compound & space group & theory & computed band-gap energy [eV] \\
\hline
C1 Nb2 S1 Te1 & #156 & HSE06+D3(BJ) & 0.00 \\